Simulation summary

m-ZrO$_{2}$, O vacancy, lowest-energy configuration for each charge state by hybrid DFT (HSE06) (remark: the supercell may bias an open shell's anisotropy; not checked against measurements) -> (+2/+1) charge transition level above the VBM at -1.5% hydrostatic volume change 3.645 eV, (+2/+1) charge transition level above the VBM at +1.5% hydrostatic volume change 3.718 eV, ε(+2/+1) − E$_{VBM}$ at -2% biaxial (001) strain 3.740 eV, ε(+2/+1) − E$_{VBM}$ at +2% biaxial (001) strain 3.691 eV, CTL (+2/+1) referenced to the valence band edge at -1% strain, uniaxial loading along [100] 3.685 eV, CTL (+2/+1) referenced to the valence band edge at +1% strain, uniaxial loading along [100] 3.667 eV
cubic diamond (C), pair made of a substitutional N atom and a substitutional N atom, lowest-energy configuration for each charge state by hybrid DFT (HSE06) -> (+1/0) charge transition level above the VBM at -1.5% hydrostatic volume change 1.268 eV, (+1/0) charge transition level above the VBM at +1.5% hydrostatic volume change 1.229 eV, (+1/0) transition level above the valence band maximum under -2% biaxial (001) in-plane strain, for the lowest-energy orientation 1.143 eV, (+1/0) transition level above the valence band maximum under +2% biaxial (001) in-plane strain, for the lowest-energy orientation 0.944 eV, defect level E(+1/0) − E$_{v}$ in the most stable orientation, uniaxially stressed along [110] to -1% strain 1.168 eV, defect level E(+1/0) − E$_{v}$ in the most stable orientation, uniaxially stressed along [110] to +1% strain 1.133 eV
HfZrO4 (Pc), S on O's site, an ordered alloy, in its lowest form at each charge by hybrid DFT (HSE06) (remark: the supercell may bias an open shell's anisotropy; its two charges lie on unlike sites or axes; not checked against measurements) -> (0/-1) charge transition level above the VBM at -1.5% hydrostatic volume change 5.404 eV, (0/-1) charge transition level above the VBM at +1.5% hydrostatic volume change 5.309 eV, ε(0/-1) − E$_{VBM}$ at -2% biaxial (001) strain 5.343 eV, ε(0/-1) − E$_{VBM}$ at +2% biaxial (001) strain 5.353 eV, CTL (0/-1) referenced to the valence band edge at -1% strain, uniaxial loading along [100] 5.324 eV, CTL (0/-1) referenced to the valence band edge at +1% strain, uniaxial loading along [100] 5.380 eV
beta-Si$_{3}$N$_{4}$, pair made of a H interstitial defect and a C-for-Si substitution, lowest-energy configuration for each charge state by hybrid DFT (HSE06) (remark: not checked against measurements) -> (-1/-3) charge transition level above the VBM at -1.5% hydrostatic volume change 4.664 eV, (-1/-3) charge transition level above the VBM at +1.5% hydrostatic volume change 4.457 eV, ε(-1/-3) − E$_{VBM}$ at -2% biaxial (001) strain 4.604 eV, ε(-1/-3) − E$_{VBM}$ at +2% biaxial (001) strain 4.425 eV, defect level E(-1/-3) − E$_{v}$ in the most stable orientation, uniaxially stressed along [100] to -1% strain 4.518 eV, defect level E(-1/-3) − E$_{v}$ in the most stable orientation, uniaxially stressed along [100] to +1% strain 4.533 eV
3C-SiC (#216), pair made of the C vacancy and a N-for-C substitution, lowest-energy configuration for each charge state by hybrid DFT (HSE06) (remark: not checked against measurements) -> (+1/0) charge transition level above the VBM at -1.5% hydrostatic volume change 2.015 eV, (+1/0) charge transition level above the VBM at +1.5% hydrostatic volume change 1.914 eV, defect level E(+1/0) − E$_{v}$ in the most stable orientation, uniaxially stressed along [110] to -1% strain 1.911 eV, defect level E(+1/0) − E$_{v}$ in the most stable orientation, uniaxially stressed along [110] to +1% strain 1.853 eV
zinc-blende SiGe (F-43m), Pt on Si's site, an ordered alloy, in its lowest form at each charge by hybrid DFT (HSE06) (remark: the same atoms are lower as another defect; the spin is unsure; not checked against measurements) -> (+1/0) charge transition level above the VBM at -1.5% hydrostatic volume change 0.250 eV, (+1/0) charge transition level above the VBM at +1.5% hydrostatic volume change 0.263 eV, (+1/0) transition level above the valence band maximum under +2% biaxial (001) in-plane strain, for the lowest-energy orientation 0.033 eV, defect level E(+1/0) − E$_{v}$ in the most stable orientation, uniaxially stressed along [110] to -1% strain 0.135 eV, defect level E(+1/0) − E$_{v}$ in the most stable orientation, uniaxially stressed along [110] to +1% strain 0.206 eV
low quartz (SiO$_{2}$), As-for-O substitution, lowest-energy configuration for each charge state by hybrid DFT (HSE06) (remark: the supercell may bias an open shell's anisotropy; not checked against measurements) -> (0/-1) charge transition level above the VBM at -1.5% hydrostatic volume change 5.133 eV, (0/-1) charge transition level above the VBM at +1.5% hydrostatic volume change 5.090 eV, ε(0/-1) − E$_{VBM}$ at -2% biaxial (001) strain 5.169 eV, ε(0/-1) − E$_{VBM}$ at +2% biaxial (001) strain 5.011 eV, defect level E(0/-1) − E$_{v}$ in the most stable orientation, uniaxially stressed along [100] to -1% strain 5.137 eV, defect level E(0/-1) − E$_{v}$ in the most stable orientation, uniaxially stressed along [100] to +1% strain 5.098 eV
ZrSiO$_{4}$ (#141), Y-for-Zr substitution, lowest-energy configuration for each charge state by hybrid DFT (HSE06) (remark: the supercell may bias an open shell's anisotropy; not checked against measurements) -> (+1/0) charge transition level above the VBM at -1.5% hydrostatic volume change 0.065 eV, (+1/0) charge transition level above the VBM at +1.5% hydrostatic volume change 0.089 eV, ε(+1/0) − E$_{VBM}$ at -2% biaxial (001) strain 0.056 eV, ε(+1/0) − E$_{VBM}$ at +2% biaxial (001) strain 0.116 eV, defect level E(+1/0) − E$_{v}$ in the most stable orientation, uniaxially stressed along [100] to -1% strain 0.073 eV, defect level E(+1/0) − E$_{v}$ in the most stable orientation, uniaxially stressed along [100] to +1% strain 0.095 eV
diamond cubic Si (Fd-3m), interstitial Co, in its lowest form at each charge by hybrid DFT (HSE06) (remark: the spin is unsure; a charge isn't stable at this strain) -> (+1/0) charge transition level above the VBM at -1.5% hydrostatic volume change 1.115 eV, ε(+1/0) − E$_{VBM}$ at -2% biaxial (001) strain 1.023 eV, ε(+1/0) − E$_{VBM}$ at +2% biaxial (001) strain 0.908 eV, CTL (+1/0) referenced to the valence band edge at -1% strain, uniaxial loading along [110] 1.033 eV, CTL (+1/0) referenced to the valence band edge at +1% strain, uniaxial loading along [110] 1.058 eV
alpha-Al2O3 (R-3c), interstitial W, in its lowest form at each charge by hybrid DFT (HSE06) (remark: the supercell may bias an open shell's anisotropy; not checked against measurements) -> (+2/+1) charge transition level above the VBM at -1.5% hydrostatic volume change 5.411 eV, (+2/+1) charge transition level above the VBM at +1.5% hydrostatic volume change 5.471 eV, ε(+2/+1) − E$_{VBM}$ at -2% biaxial (001) strain 5.346 eV, ε(+2/+1) − E$_{VBM}$ at +2% biaxial (001) strain 5.276 eV, defect level E(+2/+1) − E$_{v}$ in the most stable orientation, uniaxially stressed along [100] to -1% strain 5.415 eV, defect level E(+2/+1) − E$_{v}$ in the most stable orientation, uniaxially stressed along [100] to +1% strain 5.394 eV
m-HfO$_{2}$, pair made of a Cu interstitial defect and a N-for-O substitution, lowest-energy configuration for each charge state by hybrid DFT (HSE06) (remark: the supercell may bias an open shell's anisotropy; not checked against measurements) -> (+2/+1) charge transition level above the VBM at -1.5% hydrostatic volume change 1.610 eV, (+2/+1) charge transition level above the VBM at +1.5% hydrostatic volume change 1.612 eV, ε(+2/+1) − E$_{VBM}$ at -2% biaxial (001) strain 1.638 eV, ε(+2/+1) − E$_{VBM}$ at +2% biaxial (001) strain 1.633 eV, CTL (+2/+1) referenced to the valence band edge at -1% strain, uniaxial loading along [100] 1.616 eV, CTL (+2/+1) referenced to the valence band edge at +1% strain, uniaxial loading along [100] 1.594 eV
zincblende InP (#216), As-for-In substitution, lowest-energy configuration for each charge state by hybrid DFT (HSE06) -> (+2/+1) charge transition level above the VBM at -1.5% hydrostatic volume change 0.636 eV, (+2/+1) charge transition level above the VBM at +1.5% hydrostatic volume change 0.611 eV, ε(+2/+1) − E$_{VBM}$ at -2% biaxial (001) strain 0.560 eV, ε(+2/+1) − E$_{VBM}$ at +2% biaxial (001) strain 0.479 eV, CTL (+2/+1) referenced to the valence band edge at -1% strain, uniaxial loading along [110] 0.572 eV, CTL (+2/+1) referenced to the valence band edge at +1% strain, uniaxial loading along [110] 0.583 eV
argutite (GeO$_{2}$), Al-for-Ge substitution, lowest-energy configuration for each charge state by hybrid DFT (HSE06) (remark: the supercell may bias an open shell's anisotropy; not checked against measurements) -> (0/-1) charge transition level above the VBM at -1.5% hydrostatic volume change 0.226 eV, (0/-1) charge transition level above the VBM at +1.5% hydrostatic volume change 0.260 eV, ε(0/-1) − E$_{VBM}$ at -2% biaxial (001) strain 0.222 eV, ε(0/-1) − E$_{VBM}$ at +2% biaxial (001) strain 0.284 eV, CTL (0/-1) referenced to the valence band edge at -1% strain, uniaxial loading along [100] 0.246 eV, CTL (0/-1) referenced to the valence band edge at +1% strain, uniaxial loading along [100] 0.253 eV
zinc-blende GaAs (F-43m), Ti on Ga's site, in its lowest form at each charge by hybrid DFT (HSE06) -> (0/-1) charge transition level above the VBM at -1.5% hydrostatic volume change 1.167 eV, (0/-1) charge transition level above the VBM at +1.5% hydrostatic volume change 1.139 eV, (0/-1) transition level above the valence band maximum under -2% biaxial (001) in-plane strain, for the lowest-energy orientation 1.133 eV, defect level E(0/-1) − E$_{v}$ in the most stable orientation, uniaxially stressed along [110] to -1% strain 1.110 eV, defect level E(0/-1) − E$_{v}$ in the most stable orientation, uniaxially stressed along [110] to +1% strain 1.119 eV
monoclinic Ga$_{2}$O$_{3}$, Ca-for-Ga substitution, lowest-energy configuration for each charge state by hybrid DFT (HSE06) (remark: the supercell may bias an open shell's anisotropy; not checked against measurements) -> (+1/0) charge transition level above the VBM at -1.5% hydrostatic volume change 0.477 eV, (+1/0) charge transition level above the VBM at +1.5% hydrostatic volume change 0.462 eV, ε(+1/0) − E$_{VBM}$ at +2% biaxial (001) strain 0.538 eV, CTL (+1/0) referenced to the valence band edge at -1% strain, uniaxial loading along [100] 0.420 eV, CTL (+1/0) referenced to the valence band edge at +1% strain, uniaxial loading along [100] 0.495 eV
Si2N2O (Cmc21), O on N's site, in its lowest form at each charge by hybrid DFT (HSE06) (remark: not checked against measurements) -> (+1/-1) charge transition level above the VBM at -1.5% hydrostatic volume change 4.571 eV, (+1/-1) charge transition level above the VBM at +1.5% hydrostatic volume change 4.489 eV, ε(+1/-1) − E$_{VBM}$ at -2% biaxial (001) strain 4.752 eV, ε(+1/-1) − E$_{VBM}$ at +2% biaxial (001) strain 4.344 eV, CTL (+1/-1) referenced to the valence band edge at -1% strain, uniaxial loading along [100] 4.563 eV, CTL (+1/-1) referenced to the valence band edge at +1% strain, uniaxial loading along [100] 4.488 eV
c-In$_{2}$O$_{3}$, Cr-for-In substitution, lowest-energy configuration for each charge state by hybrid DFT (HSE06) (remark: the supercell may bias an open shell's anisotropy; not checked against measurements) -> (+2/+1) charge transition level above the VBM at -1.5% hydrostatic volume change 0.542 eV, (+2/+1) charge transition level above the VBM at +1.5% hydrostatic volume change 0.659 eV, (+2/+1) transition level above the valence band maximum under -2% biaxial (001) in-plane strain, for the lowest-energy orientation 0.517 eV, (+2/+1) transition level above the valence band maximum under +2% biaxial (001) in-plane strain, for the lowest-energy orientation 0.709 eV, defect level E(+2/+1) − E$_{v}$ in the most stable orientation, uniaxially stressed along [110] to -1% strain 0.586 eV, defect level E(+2/+1) − E$_{v}$ in the most stable orientation, uniaxially stressed along [110] to +1% strain 0.627 eV
BN (F-43m), C on N's site next to a vacancy of B, in its lowest form at each charge by hybrid DFT (HSE06) (remark: not checked against measurements) -> (-1/-2) charge transition level above the VBM at -1.5% hydrostatic volume change 2.743 eV, (-1/-2) charge transition level above the VBM at +1.5% hydrostatic volume change 2.692 eV, (-1/-2) transition level above the valence band maximum under +2% biaxial (001) in-plane strain, for the lowest-energy orientation 2.555 eV, defect level E(-1/-2) − E$_{v}$ in the most stable orientation, uniaxially stressed along [110] to -1% strain 2.660 eV, defect level E(-1/-2) − E$_{v}$ in the most stable orientation, uniaxially stressed along [110] to +1% strain 2.679 eV
periclase (MgO), Os-for-Mg substitution, lowest-energy configuration for each charge state by hybrid DFT (HSE06) (remark: the supercell may bias an open shell's anisotropy; not checked against measurements) -> (+1/0) charge transition level above the VBM at -1.5% hydrostatic volume change 3.537 eV, (+1/0) charge transition level above the VBM at +1.5% hydrostatic volume change 3.553 eV, (+1/0) transition level above the valence band maximum under -2% biaxial (001) in-plane strain, for the lowest-energy orientation 3.515 eV, (+1/0) transition level above the valence band maximum under +2% biaxial (001) in-plane strain, for the lowest-energy orientation 3.553 eV, defect level E(+1/0) − E$_{v}$ in the most stable orientation, uniaxially stressed along [110] to -1% strain 3.514 eV, defect level E(+1/0) − E$_{v}$ in the most stable orientation, uniaxially stressed along [110] to +1% strain 3.506 eV
hexagonal La$_{2}$O$_{3}$ (#164), Sb-for-La substitution, lowest-energy configuration for each charge state by hybrid DFT (HSE06) (remark: not checked against measurements) -> (0/-2) charge transition level above the VBM at -1.5% hydrostatic volume change 4.148 eV, (0/-2) charge transition level above the VBM at +1.5% hydrostatic volume change 3.925 eV, ε(0/-2) − E$_{VBM}$ at -2% biaxial (001) strain 4.258 eV, ε(0/-2) − E$_{VBM}$ at +2% biaxial (001) strain 3.677 eV, defect level E(0/-2) − E$_{v}$ in the most stable orientation, uniaxially stressed along [100] to -1% strain 4.010 eV, defect level E(0/-2) − E$_{v}$ in the most stable orientation, uniaxially stressed along [100] to +1% strain 3.967 eV
cubic ZnS, N-for-S substitution, lowest-energy configuration for each charge state by hybrid DFT (HSE06) (remark: not checked against measurements) -> (0/-1) charge transition level above the VBM at -1.5% hydrostatic volume change 0.281 eV, (0/-1) charge transition level above the VBM at +1.5% hydrostatic volume change 0.449 eV, (0/-1) transition level above the valence band maximum under -2% biaxial (001) in-plane strain, for the lowest-energy orientation 0.225 eV, (0/-1) transition level above the valence band maximum under +2% biaxial (001) in-plane strain, for the lowest-energy orientation 0.371 eV, defect level E(0/-1) − E$_{v}$ in the most stable orientation, uniaxially stressed along [110] to -1% strain 0.308 eV, defect level E(0/-1) − E$_{v}$ in the most stable orientation, uniaxially stressed along [110] to +1% strain 0.375 eV
wurtzite GaN (P63mc), Pt on Ga's site, in its lowest form at each charge by hybrid DFT (HSE06) (remark: not checked against measurements) -> (+1/0) charge transition level above the VBM at -1.5% hydrostatic volume change 1.043 eV, (+1/0) charge transition level above the VBM at +1.5% hydrostatic volume change 1.018 eV, ε(+1/0) − E$_{VBM}$ at -2% biaxial (001) strain 0.958 eV, ε(+1/0) − E$_{VBM}$ at +2% biaxial (001) strain 1.092 eV, defect level E(+1/0) − E$_{v}$ in the most stable orientation, uniaxially stressed along [100] to -1% strain 0.974 eV, defect level E(+1/0) − E$_{v}$ in the most stable orientation, uniaxially stressed along [100] to +1% strain 1.042 eV
ZnGaInO$_{4}$ (#10), W-for-In substitution, ordered-cation model, ground-state structure for each q by hybrid DFT (HSE06) (remark: a doubtful state; the supercell may bias an open shell's anisotropy; its two charges lie on unlike sites or axes; not checked against measurements) -> (+3/+2) charge transition level above the VBM at -1.5% hydrostatic volume change 1.955 eV, (+3/+2) charge transition level above the VBM at +1.5% hydrostatic volume change 2.212 eV, ε(+3/+2) − E$_{VBM}$ at -2% biaxial (001) strain 2.320 eV, ε(+3/+2) − E$_{VBM}$ at +2% biaxial (001) strain 2.036 eV, CTL (+3/+2) referenced to the valence band edge at -1% strain, uniaxial loading along [100] 2.056 eV, CTL (+3/+2) referenced to the valence band edge at +1% strain, uniaxial loading along [100] 2.112 eV
alpha-BeO, B-for-Be substitution, lowest-energy configuration for each charge state by hybrid DFT (HSE06) (remark: not checked against measurements) -> (-1/-3) charge transition level above the VBM at -1.5% hydrostatic volume change 8.597 eV, (-1/-3) charge transition level above the VBM at +1.5% hydrostatic volume change 8.290 eV, ε(-1/-3) − E$_{VBM}$ at -2% biaxial (001) strain 8.714 eV, ε(-1/-3) − E$_{VBM}$ at +2% biaxial (001) strain 8.027 eV, defect level E(-1/-3) − E$_{v}$ in the most stable orientation, uniaxially stressed along [100] to -1% strain 8.471 eV, defect level E(-1/-3) − E$_{v}$ in the most stable orientation, uniaxially stressed along [100] to +1% strain 8.341 eV
cubic Sc2O3 (Ia-3), Zr on Sc's site, in its lowest form at each charge by hybrid DFT (HSE06) (remark: not checked against measurements) -> (+1/-1) charge transition level above the VBM at -1.5% hydrostatic volume change 5.262 eV, (+1/-1) charge transition level above the VBM at +1.5% hydrostatic volume change 5.183 eV, (+1/-1) transition level above the valence band maximum under -2% biaxial (001) in-plane strain, for the lowest-energy orientation 5.213 eV, (+1/-1) transition level above the valence band maximum under +2% biaxial (001) in-plane strain, for the lowest-energy orientation 5.075 eV, defect level E(+1/-1) − E$_{v}$ in the most stable orientation, uniaxially stressed along [110] to -1% strain 5.208 eV, defect level E(+1/-1) − E$_{v}$ in the most stable orientation, uniaxially stressed along [110] to +1% strain 5.182 eV
bixbyite Y$_{2}$O$_{3}$, Zr-for-Y substitution, lowest-energy configuration for each charge state by hybrid DFT (HSE06) (remark: the supercell may bias an open shell's anisotropy; its two charges lie on unlike sites or axes; not checked against measurements) -> (0/-1) charge transition level above the VBM at -1.5% hydrostatic volume change 5.418 eV, (0/-1) charge transition level above the VBM at +1.5% hydrostatic volume change 5.278 eV, (0/-1) transition level above the valence band maximum under -2% biaxial (001) in-plane strain, for the lowest-energy orientation 5.408 eV, (0/-1) transition level above the valence band maximum under +2% biaxial (001) in-plane strain, for the lowest-energy orientation 5.169 eV, defect level E(0/-1) − E$_{v}$ in the most stable orientation, uniaxially stressed along [110] to -1% strain 5.340 eV, defect level E(0/-1) − E$_{v}$ in the most stable orientation, uniaxially stressed along [110] to +1% strain 5.299 eV
rhombohedral AlLaO$_{3}$ (#167), oxygen–lanthanum divacancy, lowest-energy configuration for each charge state by hybrid DFT (HSE06) (remark: rough, as the host's stress is far from linear; the supercell may bias an open shell's anisotropy; depends on the cell's size; not checked against measurements) -> (+1/0) charge transition level above the VBM at -1.5% hydrostatic volume change 0.488 eV, ε(+1/0) − E$_{VBM}$ at +2% biaxial (001) strain 0.495 eV
zincblende AlAs, Al-on-As antisite defect, lowest-energy configuration for each charge state by hybrid DFT (HSE06) (remark: not checked against measurements) -> (+1/0) charge transition level above the VBM at -1.5% hydrostatic volume change 0.748 eV, (+1/0) charge transition level above the VBM at +1.5% hydrostatic volume change 0.755 eV, (+1/0) transition level above the valence band maximum under -2% biaxial (001) in-plane strain, for the lowest-energy orientation 0.538 eV, (+1/0) transition level above the valence band maximum under +2% biaxial (001) in-plane strain, for the lowest-energy orientation 0.591 eV, defect level E(+1/0) − E$_{v}$ in the most stable orientation, uniaxially stressed along [110] to -1% strain 0.671 eV, defect level E(+1/0) − E$_{v}$ in the most stable orientation, uniaxially stressed along [110] to +1% strain 0.684 eV
zinc-blende GaP (F-43m), Co on Ga's site, in its lowest form at each charge by hybrid DFT (HSE06) (remark: not checked against measurements) -> (0/-1) charge transition level above the VBM at -1.5% hydrostatic volume change 0.117 eV, (0/-1) charge transition level above the VBM at +1.5% hydrostatic volume change 0.105 eV, (0/-1) transition level above the valence band maximum under -2% biaxial (001) in-plane strain, for the lowest-energy orientation 0.116 eV, (0/-1) transition level above the valence band maximum under +2% biaxial (001) in-plane strain, for the lowest-energy orientation 0.065 eV, defect level E(0/-1) − E$_{v}$ in the most stable orientation, uniaxially stressed along [110] to -1% strain 0.104 eV, defect level E(0/-1) − E$_{v}$ in the most stable orientation, uniaxially stressed along [110] to +1% strain 0.097 eV
wurtzite AlN, Co-for-Al substitution, lowest-energy configuration for each charge state by hybrid DFT (HSE06) (remark: not checked against measurements) -> (0/-1) charge transition level above the VBM at -1.5% hydrostatic volume change 2.157 eV, (0/-1) charge transition level above the VBM at +1.5% hydrostatic volume change 2.065 eV, ε(0/-1) − E$_{VBM}$ at -2% biaxial (001) strain 2.380 eV, ε(0/-1) − E$_{VBM}$ at +2% biaxial (001) strain 1.823 eV, defect level E(0/-1) − E$_{v}$ in the most stable orientation, uniaxially stressed along [100] to -1% strain 2.172 eV, defect level E(0/-1) − E$_{v}$ in the most stable orientation, uniaxially stressed along [100] to +1% strain 2.062 eV
HfSiO$_{4}$ (#141), N-for-O substitution, lowest-energy configuration for each charge state by hybrid DFT (HSE06) (remark: the supercell may bias an open shell's anisotropy; not checked against measurements) -> (0/-1) charge transition level above the VBM at -1.5% hydrostatic volume change 2.622 eV, (0/-1) charge transition level above the VBM at +1.5% hydrostatic volume change 2.591 eV, ε(0/-1) − E$_{VBM}$ at -2% biaxial (001) strain 2.603 eV, ε(0/-1) − E$_{VBM}$ at +2% biaxial (001) strain 2.582 eV, defect level E(0/-1) − E$_{v}$ in the most stable orientation, uniaxially stressed along [100] to -1% strain 2.631 eV, defect level E(0/-1) − E$_{v}$ in the most stable orientation, uniaxially stressed along [100] to +1% strain 2.626 eV